Calculated properties

surface-bound Al(C2H5)2Cl on aluminum-terminated NiAl(100) / detailed balance with unit sticking on rev-vdW-DF2 (remark: this method missed its lab check on binding energies; some starts fell apart, so it may be short-lived) / log10 of the desorption rate constant in s⁻¹ (200 °C): -3.9 / log10 of the desorption rate constant in s⁻¹ (300 °C): -0.2 / log10 of the desorption rate constant in s⁻¹ (400 °C): 2.4
Al(N(CH3)2)2(acac) adsorbed on Al/Cu-terminated η2-CuAl(001) (axes b < c < a), acac: acetylacetonate / detailed balance with unit sticking on optB88-vdW//rev-vdW-DF2 (remark: the same calculation in rev-vdW-DF2 missed its lab check on binding energies) / log10 of the desorption rate constant in s⁻¹ (200 °C): -14.3 / log10 of the desorption rate constant in s⁻¹ (300 °C): -8.0 / log10 of the desorption rate constant in s⁻¹ (400 °C): -3.6
C2H4 adsorbed on Al-terminated Ni2Al3(10-11) / detailed balance with unit sticking on RPBE//rev-vdW-DF2 (remark: the same calculation in rev-vdW-DF2 missed its lab check on binding energies) / log10 of the desorption rate constant in s⁻¹ (200 °C): 4.6 / log10 of the desorption rate constant in s⁻¹ (300 °C): 6.7 / log10 of the desorption rate constant in s⁻¹ (400 °C): 8.1
SiH3F adsorbed on Si-terminated HfSi(210) (axes b < c < a) / detailed balance with unit sticking on rev-vdW-DF2 (remark: this method missed its lab check on binding energies) / log10 of the desorption rate constant in s⁻¹ (200 °C): 2.3 / log10 of the desorption rate constant in s⁻¹ (300 °C): 4.8 / log10 of the desorption rate constant in s⁻¹ (400 °C): 6.5
ZnF2/Pt(111) adsorption system / detailed balance with unit sticking on RPBE//rev-vdW-DF2 (remark: the same calculation in rev-vdW-DF2 missed its lab check on binding energies) / log10 of the desorption rate constant in s⁻¹ (200 °C): 10.8 / log10 of the desorption rate constant in s⁻¹ (300 °C): 11.4 / log10 of the desorption rate constant in s⁻¹ (400 °C): 11.8
CH3NCHC(CH2)OH on the Ni/Si-terminated NiSi(010) surface (b < a < c setting) / detailed balance with unit sticking on r2SCAN+rVV10//rev-vdW-DF2 (remark: the same calculation in rev-vdW-DF2 missed its lab check on binding energies) / log10 of the desorption rate constant in s⁻¹ (200 °C): -14.7 / log10 of the desorption rate constant in s⁻¹ (300 °C): -8.8 / log10 of the desorption rate constant in s⁻¹ (400 °C): -4.7
Hacac adsorbed on Al/Cu-terminated θ-CuAl2(101), Hacac: acetylacetone (enol) / detailed balance with unit sticking on r2SCAN+rVV10//rev-vdW-DF2 (remark: the same calculation in rev-vdW-DF2 missed its lab check on binding energies) / log10 of the desorption rate constant in s⁻¹ (200 °C): 4.0 / log10 of the desorption rate constant in s⁻¹ (300 °C): 6.5 / log10 of the desorption rate constant in s⁻¹ (400 °C): 8.2
Rh(EtCp)(chd) adsorbed on Rh(100), chd: 1,3-cyclohexadiene / detailed balance with unit sticking on rev-vdW-DF2 (remark: this method missed its lab check on binding energies) / log10 of the desorption rate constant in s⁻¹ (200 °C): -2.5 / log10 of the desorption rate constant in s⁻¹ (300 °C): 1.0 / log10 of the desorption rate constant in s⁻¹ (400 °C): 3.4
Al(MeCp) adsorbed on Al-terminated D023-ZrAl3(110) / detailed balance with unit sticking on rev-vdW-DF2 (remark: this method missed its lab check on binding energies) / log10 of the desorption rate constant in s⁻¹ (200 °C): -2.3 / log10 of the desorption rate constant in s⁻¹ (300 °C): 1.0 / log10 of the desorption rate constant in s⁻¹ (400 °C): 3.4
SiI3CH3 adsorbed on Si-terminated Mo5Si3(110) / detailed balance with unit sticking on rev-vdW-DF2 (remark: this method missed its lab check on binding energies) / log10 of the desorption rate constant in s⁻¹ (200 °C): 9.0 / log10 of the desorption rate constant in s⁻¹ (300 °C): 10.4 / log10 of the desorption rate constant in s⁻¹ (400 °C): 11.3